Simulation summary

With PBEsol on rescaled r2SCAN geometries, we obtain for (111) cleavage through a layer of substitutional O on Si sites in CoSi2 (space group No. 225) (CaF2-type structure, O areal density 2.05 nm⁻² or 1 per 4 in-plane primitive cells, neutral supercell, cut between layers spaced 1.53 Å, Si outermost on both faces) (remark: not checked against measurements; may be of another magnetic state) a change in the relaxed work of separation per O atom (its segregation energy from the crystal to the new surface, negative if it embrittles) of -1.64 eV, a relative change in the relaxed work of separation (from the pure crystal's) of -15.7 % and a relaxed work of separation (both faces together) of 2.89 J/m².
Calculations on (111) cleavage with O occupying interstitial sites on the fracture plane in Ir (space group No. 225) (O coverage 3.91 atoms nm⁻² or 1 per 4 primitive 1×1 cells, no net cell charge, cleavage through a 2.22 Å interlayer gap) with r2SCAN+rVV10 on r2SCAN geometries (remark: not checked against measurements) yield a change in the relaxed work of separation per O atom (its segregation energy from the crystal to the new surface, negative if it embrittles) of -4.14 eV, a relative change in the relaxed work of separation (from the pure crystal's) of -44.0 % and a relaxed work of separation (both faces together) of 3.30 J/m².
With r2SCAN, we obtain for (001) cleavage with O occupying interstitial sites on the fracture plane in MoSi2 (space group No. 139) (C11b structure, 2.44 O per nm² or 1 per 4 primitive cells of the plane, charge-neutral cell, cleaved between atomic planes 1.33 Å apart, Si-terminated on both sides) (remark: not checked against measurements) a change in the relaxed work of separation per O atom (its segregation energy from the crystal to the new surface, negative if it embrittles) of -4.09 eV, a relative change in the relaxed work of separation (from the pure crystal's) of -32.4 % and a relaxed work of separation (both faces together) of 3.33 J/m².